DFT results

[r²SCAN] tetragonal SnZnSe2 in P-4m2: formation energy per atom = -0.40 eV per atom